compound & symmetry & system & method & remark & result \\
\hline
intermetallic Y₄Rh₃Pt & P4/mmm & biaxially strained by +3% in the (110) plane & DFT-PBEsol & - & DOS within ~0.2 eV of EF 0.510 states/eV per atom; mean biaxial stress (tension positive) 4.922 GPa \\
In3AuAl3Ge2 & P-62m & -1.2% biaxial strain in the (10-10) plane & DFT (LDA) & doubtful & DOS within ~0.2 eV of EF 0.358 states/eV per atom \\
intermetallic PdCu₂Al₃ & P4/mmm & +1.6% biaxial strain in (001), no Poisson relaxation & HSE12 & - & DOS within ~0.2 eV of EF 0.164 states/eV per atom \\
palladium silicide Pd₅Si & P6̄2m & - & MVS & - & DOS within ~0.2 eV of EF 0.633 states/eV per atom \\
intermetallic MgHfPtZn & P4₂/mmc & biaxially strained by +1.2% in the (001) plane & LDA (VWN) & - & DOS within ~0.2 eV of EF 0.469 states/eV per atom \\
L12 TiCo3 & Pm-3m & - & WC & - & DOS within ~0.2 eV of EF 1.401 states/eV per atom; Fermi-surface average of vF 2.264 10⁵ m/s; electron spin polarization in an energy window around EF -34.91 %; largest local spin magnetic moment μ_spin 0.899 μ_B \\
intermetallic TiIr₃Ga₂ & P4/mmm & P = 5 GPa & DFT-r2SCAN & - & DOS within ~0.2 eV of EF 0.319 states/eV per atom; Hill shear modulus 105.3 GPa; Young's modulus E in the Hill approximation 279.7 GPa; elastic stiffness c13 218.8 GPa; elastic stiffness c33 368.2 GPa; elastic stiffness c44 107.4 GPa \\
PdAuCu3In & P3m1 & - & HSEsol & - & DOS within ~0.2 eV of EF 0.261 states/eV per atom \\